Calculated properties

Nb$_{3}$VNi$_{8}$ (Immm) by GGA-PBEsol (remark: doubtful: it relaxed to a cell whose proportions differ from the given one's by over 8%) => enthalpy of formation -0.25 eV/atom
Ca4MgS5 (Immm) by r2SCAN meta-GGA => enthalpy of formation -2.30 eV/atom